crystal  space group  theory  formation energy [eV/atom]
Cd1 In2 Se2 Te2  C2, no. 5  SCAN+rVV10  -0.52